Computed values

amorphous 2:1:3 indium-gallium-zinc oxide, O atom (bonded to 2 In and 2 Zn; to 1 In and 2 Zn without the defect; 3.24 Å from the defect) at an O vacancy (charge +2; the missing O was bonded to 3 In and 1 Zn; nearest metals In at 2.1 Å, In at 2.4 Å, In at 2.7 Å, Zn at 2.8 Å and Zn at 3.4 Å) by DFT (r2SCAN) (remark: such values missed their lab check; a learned potential made the glass; includes a lasting rearrangement of the glass) => electric quadrupole coupling constant C_Q of the O-17 nucleus 1.80 MHz, asymmetry η$_Q$ of the quadrupole coupling tensor 0.39
aqueous [Pt(C2H4NO2)(OH)(H2O)], square planar, singlet, ligand bound by 1 amine N and 1 carboxyl O; ligand, in any protonation state: glycinate by B3LYP-D4/C-PCM with no outer waters => O–H distance for the bond involving the most positive hydrogen atom 0.974 Å, zero-point energy (ZPE) 287.7 kJ/mol, coordination number of Pt 4
amorphous In-Ga-Zn oxide (In:Ga:Zn = 1:2:1), Ga atom (bonded to 5 O at 1.83 to 2.04 Å), defect-free, quenched sample 5 by DFT (r2SCAN) (remark: such values missed their lab check; a learned potential made the glass; the sign means little, as η is near 1) => ⁷¹Ga quadrupole coupling C_Q (eQV_zz/h) -9.6 MHz, asymmetry η$_Q$ of the quadrupole coupling tensor 0.94
hexagonal lanthana, lanthanum-site gold by DFT (r2SCAN) => r$_{min}$(Au–O), charge state q = +4 2.06 Å, Au off-site displacement, q = +4 0.22 Å, r$_{min}$(Au–O), charge state q = +3 1.99 Å, Au off-site displacement, q = +3 1.08 Å, r$_{min}$(Au–O), charge state q = +2 1.99 Å, Au off-site displacement, q = +2 1.07 Å